r2SCAN+rVV10 gives polar o-ZrO2 with 6.25% of the cations replaced by Ba and 3.12% of the O sites left vacant as compensation ((111) film, +2% biaxial strain, Zr30Ba2O62 SQS cell, single domain, axis 1 = long axis, axis 3 ∥ P (fluorite reference)) (remark: the polar phase is strongly distorted) a clamped-ion piezoelectric constant e33 of 0.41 C/m2, a piezoelectric tensor component e33, internal-displacement contribution of -3.05 C/m2 and a clamped-ion C33 of 408 GPa.
r2SCAN+rVV10 gives wz-GaN:Li,Zr with 12.5% Li and 25% Zr as percentages of all cation sites (zero stress, single Ga30Zr12Li6N48 SQS, monodomain state) a clamped-ion piezoelectric constant e33 of -0.80 C/m2, a piezoelectric tensor component e33, internal-displacement contribution of 3.58 C/m2 and a clamped-ion C33 of 357 GPa.
r2SCAN+rVV10 gives Mg-doped, O-deficient Pca2_1 Hf0.5Zr0.5O2 with Mg on 3.12% of cation sites and O vacancies on 1.56% (charge-compensating) plus 3.12% (uncompensated) of the O sites (zero external stress, one Zr16Hf15MgO61 SQS supercell, one domain, index 1 for the long axis and 3 for the polar axis, pointing along P relative to fluorite) a clamped-ion piezoelectric constant e33 of 0.60 C/m2, a piezoelectric tensor component e33, internal-displacement contribution of -1.95 C/m2 and a clamped-ion C33 of 426 GPa.
r2SCAN+rVV10 predicts that wz-GaN:Zn,Si with 25% Zn and 25% Si as percentages of all cation sites (zero stress, single Ga24Zn12Si12N48 SQS, monodomain state) has a clamped-ion piezoelectric constant e33 of -0.82 C/m2, a piezoelectric tensor component e33, internal-displacement contribution of 1.62 C/m2 and a clamped-ion C33 of 493 GPa.
r2SCAN+rVV10 gives gadolinium-doped wurtzite AlN (8.33% of cation sites) ((0001) monodomain film, in-plane biaxial strain +2%, a single quasi-random Al44Gd4N48 configuration) a clamped-ion piezoelectric constant e33 of -0.37 C/m2, a piezoelectric tensor component e33, internal-displacement contribution of 2.39 C/m2 and a clamped-ion C33 of 406 GPa.
r2SCAN+rVV10 predicts that Pca2₁ HfO2 with 12.5% Ti on the cation sites ((111) film, 0% biaxial strain, Hf28Ti4O64 SQS cell, single domain, axis 1 = long axis, axis 3 ∥ P (fluorite reference)) has a clamped-ion piezoelectric constant e33 of 0.65 C/m2, a piezoelectric tensor component e33, internal-displacement contribution of -2.53 C/m2 and a clamped-ion C33 of 456 GPa.
r2SCAN+rVV10 predicts that polar o-HfO2 with 3.12% of the cations replaced by Sr and 1.56% of the O sites left vacant as compensation ((111) film, +3% biaxial strain, Hf31SrO63 SQS cell, single domain, axis 1 = long axis, axis 3 ∥ P (fluorite reference)) (remark: functionals disagree widely) has a clamped-ion piezoelectric constant e33 of 0.55 C/m2 and a piezoelectric tensor component e33, internal-displacement contribution of -2.31 C/m2.
r2SCAN+rVV10 gives polar o-HfO2 with 18.8% of the cations replaced by In and 4.69% of the O sites left vacant as compensation (zero external stress, one Hf26In6O61 SQS supercell, one domain, index 1 for the long axis and 3 for the polar axis, pointing along P relative to fluorite) (remark: functionals disagree widely) a clamped-ion piezoelectric constant e33 of 0.46 C/m2 and a piezoelectric tensor component e33, internal-displacement contribution of -0.25 C/m2.
r2SCAN+rVV10 predicts that wz-AlN:Ca,Zr with 16.7% Ca and 16.7% Zr as percentages of all cation sites ((0001) monodomain film, in-plane biaxial strain +1%, a single quasi-random Al32Ca8Zr8N48 configuration) has a clamped-ion piezoelectric constant e33 of -0.48 C/m2, a piezoelectric tensor component e33, internal-displacement contribution of 2.49 C/m2 and a clamped-ion C33 of 354 GPa.
r2SCAN+rVV10 gives polar orthorhombic (Pca21) HfO2 with Al on 6.25% of the cation sites and compensating vacancies on 1.56% of the O sites ((111) film at +1% biaxial strain, one quasi-random Hf30Al2O63 cell, single domain, axis 1 the long one and 3 along the polarization as counted from fluorite) a clamped-ion piezoelectric constant e33 of 0.54 C/m2, a piezoelectric tensor component e33, internal-displacement contribution of -1.88 C/m2 and a clamped-ion C33 of 452 GPa.
r2SCAN+rVV10 gives La/Ta co-substituted Pca2₁ HfO2 (La on 6.25% of cation sites, Ta on 6.25% of cation sites) ((001) film, 0% biaxial strain, Hf28La2Ta2O64 SQS cell, single domain, axis 1 = long axis, axis 3 ∥ P (fluorite reference)) a clamped-ion piezoelectric constant e33 of 0.62 C/m2, a piezoelectric tensor component e33, internal-displacement contribution of -2.18 C/m2 and a clamped-ion C33 of 445 GPa.
r2SCAN+rVV10 predicts that polar o-HfO2 with 6.25% of the cations replaced by La and 1.56% of the O sites left vacant as compensation ((001) film, +2% biaxial strain, Hf30La2O63 SQS cell, single domain, axis 1 = long axis, axis 3 ∥ P (fluorite reference)) has a clamped-ion piezoelectric constant e33 of 0.54 C/m2, a piezoelectric tensor component e33, internal-displacement contribution of -2.65 C/m2 and a clamped-ion C33 of 417 GPa.
r2SCAN+rVV10 predicts that gallium-doped wurtzite Al0.67Sc0.33N (16.7% of cation sites) ((0001) monodomain film, in-plane biaxial strain +3%, a single quasi-random Al24Sc16Ga8N48 configuration) has a clamped-ion piezoelectric constant e33 of -0.38 C/m2, a piezoelectric tensor component e33, internal-displacement contribution of 3.79 C/m2 and a clamped-ion C33 of 330 GPa.
r2SCAN+rVV10 gives gadolinium-doped wurtzite GaN (16.7% of cation sites) ((0001) monodomain film, in-plane biaxial strain +2%, a single quasi-random Ga40Gd8N48 configuration) a clamped-ion piezoelectric constant e33 of -0.79 C/m2, a piezoelectric tensor component e33, internal-displacement contribution of 2.37 C/m2 and a clamped-ion C33 of 369 GPa.
r2SCAN+rVV10 predicts that Sc/W co-substituted Pca2₁ Hf0.5Zr0.5O2 (Sc on 6.25% of cation sites, W on 3.12% of cation sites) (zero external stress, one Zr15Hf14Sc2WO64 SQS supercell, one domain, index 1 for the long axis and 3 for the polar axis, pointing along P relative to fluorite) has a clamped-ion piezoelectric constant e33 of 0.64 C/m2, a piezoelectric tensor component e33, internal-displacement contribution of -2.22 C/m2 and a clamped-ion C33 of 438 GPa.
r2SCAN+rVV10 predicts that polar o-HfO2 with 9.38% of the cations replaced by Ba and 4.69% of the O sites left vacant as compensation (zero external stress, one Hf29Ba3O61 SQS supercell, one domain, index 1 for the long axis and 3 for the polar axis, pointing along P relative to fluorite) (remark: a more distorted form of the stress-free polar phase is lower) has a clamped-ion piezoelectric constant e33 of 0.51 C/m2, a piezoelectric tensor component e33, internal-displacement contribution of -2.20 C/m2 and a clamped-ion C33 of 402 GPa.
r2SCAN+rVV10 predicts that polar orthorhombic (Pca21) Hf0.5Zr0.5O2 ((111) film at -3% biaxial strain, one quasi-random Hf16Zr16O64 cell, single domain, axis 1 the long one and 3 along the polarization as counted from fluorite) has a clamped-ion piezoelectric constant e33 of 0.65 C/m2, a piezoelectric tensor component e33, internal-displacement contribution of -3.00 C/m2 and a clamped-ion C33 of 472 GPa.
r2SCAN+rVV10 gives polar Pca2₁ ZrO2 with cation-site La and anion-site H fractions of 6.25% and 3.12% respectively (zero external stress, one Zr30La2O62H2 SQS supercell, one domain, index 1 for the long axis and 3 for the polar axis, pointing along P relative to fluorite) a clamped-ion piezoelectric constant e33 of 0.61 C/m2, a piezoelectric tensor component e33, internal-displacement contribution of -2.27 C/m2 and a clamped-ion C33 of 404 GPa.
r2SCAN+rVV10 predicts that polar o-ZrO2 with 12.5% of the cations replaced by Gd and 3.12% of the O sites left vacant as compensation ((001) film, 0% biaxial strain, Zr28Gd4O62 SQS cell, single domain, axis 1 = long axis, axis 3 ∥ P (fluorite reference)) (remark: a more distorted form of the stress-free polar phase is lower) has a clamped-ion piezoelectric constant e33 of 0.54 C/m2, a piezoelectric tensor component e33, internal-displacement contribution of -1.63 C/m2 and a clamped-ion C33 of 412 GPa.
r2SCAN+rVV10 predicts that polar o-HfO2 with 6.25% of the cations replaced by Sc and 1.56% of the O sites left vacant as compensation ((111) film, +2% biaxial strain, Hf30Sc2O63 SQS cell, single domain, axis 1 = long axis, axis 3 ∥ P (fluorite reference)) has a clamped-ion piezoelectric constant e33 of 0.57 C/m2, a piezoelectric tensor component e33, internal-displacement contribution of -1.81 C/m2 and a clamped-ion C33 of 431 GPa.
r2SCAN+rVV10 gives polar orthorhombic (Pca21) ZrO2 with La on 6.25% of the cation sites and compensating vacancies on 1.56% of the O sites (stress-free, one quasi-random Zr30La2O63 cell, single domain, axis 1 the long one and 3 along the polarization as counted from fluorite) a clamped-ion piezoelectric constant e33 of 0.61 C/m2, a piezoelectric tensor component e33, internal-displacement contribution of -2.29 C/m2 and a clamped-ion C33 of 408 GPa.
r2SCAN+rVV10 gives Pca2₁ ZrO2 with 6.25% Ce on the cation sites ((001) film, +3% biaxial strain, Zr30Ce2O64 SQS cell, single domain, axis 1 = long axis, axis 3 ∥ P (fluorite reference)) a clamped-ion piezoelectric constant e33 of 0.58 C/m2, a piezoelectric tensor component e33, internal-displacement contribution of -3.24 C/m2 and a clamped-ion C33 of 388 GPa.
r2SCAN+rVV10 gives wz-GaN:Li,Hf with 12.5% Li and 25% Hf as percentages of all cation sites (zero stress, single Ga30Hf12Li6N48 SQS, monodomain state) a clamped-ion piezoelectric constant e33 of -0.76 C/m2, a piezoelectric tensor component e33, internal-displacement contribution of 3.52 C/m2 and a clamped-ion C33 of 371 GPa.
r2SCAN+rVV10 predicts that wz-AlN:Be,Si with 8.33% Be and 8.33% Si as percentages of all cation sites (zero stress, single Al40Be4Si4N48 SQS, monodomain state) has a clamped-ion piezoelectric constant e33 of -0.44 C/m2, a piezoelectric tensor component e33, internal-displacement contribution of 1.86 C/m2 and a clamped-ion C33 of 488 GPa.